{"formula": "In5P3Sb2", "sg": "Imm2", "xc": "PET-OMAD-S (machine-learned potential)", "E_form [eV/atom]": -0.12}
{"formula": "Hf8In", "sg": "I4/mmm", "xc": "rev-vdW-DF2", "remark": "doubtful: it includes the strain energy of another functional's geometry", "E_form [eV/atom]": -0.10}
{"formula": "TaMoRuPt", "sg": "Pmmm", "xc": "HSE06 hybrid DFT", "remark": "doubtful: it includes the strain energy of another functional's geometry", "E_form [eV/atom]": -0.44}
{"formula": "Ti5InAl4", "sg": "P4/mmm", "xc": "DFT (PBEsol)", "E_form [eV/atom]": -0.37}
{"formula": "K2NaNbO4", "sg": "I-4", "xc": "DFT (PBEsol)", "E_form [eV/atom]": -2.21}
{"formula": "InAl2NP2", "sg": "Imm2", "xc": "PET-OMat-S (machine-learned potential)", "E_form [eV/atom]": -0.55}
{"formula": "TaMoN2", "sg": "P321", "xc": "WC", "remark": "doubtful: it includes the strain energy of another functional's geometry", "E_form [eV/atom]": -0.84}
{"formula": "ZrAuGe2", "sg": "P4/mmm", "xc": "PET-OMAD-S (machine-learned potential)", "E_form [eV/atom]": -0.49}
{"formula": "Rb4K2Au4BrCl", "sg": "Imm2", "xc": "r²SCAN+D4", "remark": "doubtful: it includes the strain energy of another functional's geometry", "E_form [eV/atom]": -0.88}
{"formula": "Ca2HgP2", "sg": "I4/mmm", "xc": "HSE06 hybrid DFT", "E_form [eV/atom]": -0.88}
{"formula": "Hf2AlN MAX phase", "sg": "P63/mmc", "xc": "DFT-LDA", "E_form [eV/atom]": -1.33}
{"formula": "CdGa4P4Te", "sg": "R3m", "xc": "PET-OMat-S+D3(BJ) (machine-learned potential)", "E_form [eV/atom]": -0.31}
{"formula": "CuZn2GaS4", "sg": "I-42m", "xc": "DFT (PBEsol)", "E_form [eV/atom]": -0.72}
{"formula": "ZrScPd4Zn6", "sg": "I4mm", "xc": "N12", "E_form [eV/atom]": -0.45}
{"formula": "Nb3W3Mo3Mn2Fe", "sg": "Imm2", "xc": "DFT (PBEsol)", "E_form [eV/atom]": -0.02}
{"formula": "TiCo4Al3", "sg": "I4/mmm", "xc": "AM05", "remark": "doubtful: it includes the strain energy of another functional's geometry", "E_form [eV/atom]": -0.63}
{"formula": "AlGa3N2P2", "sg": "P3m1", "xc": "r2SCAN meta-GGA", "E_form [eV/atom]": -0.36}
{"formula": "TiNbAu", "sg": "P4/nmm", "xc": "SevenNet-l3i5 (machine-learned potential)", "E_form [eV/atom]": -0.29}
{"formula": "NiAuIn", "sg": "Imma", "xc": "AM05", "remark": "doubtful: it includes the strain energy of another functional's geometry", "E_form [eV/atom]": -0.14}
{"formula": "TiRuPt", "sg": "P63/mmc", "xc": "r²SCAN+rVV10", "remark": "doubtful: it includes the strain energy of another functional's geometry", "E_form [eV/atom]": -0.69}
{"formula": "Ti2NbZn", "sg": "I4/mmm", "xc": "DFT-LDA", "E_form [eV/atom]": -0.10}
{"formula": "Cs4Rb2PAs", "sg": "P-6m2", "xc": "r2SCAN meta-GGA", "E_form [eV/atom]": -0.37}
{"formula": "ZrMoS4", "sg": "Pm", "xc": "DFT-LDA", "remark": "doubtful: it includes the strain energy of another functional's geometry", "E_form [eV/atom]": -1.19}
{"formula": "Pb3CdSn2Se6", "sg": "Amm2", "xc": "WC", "E_form [eV/atom]": -0.53}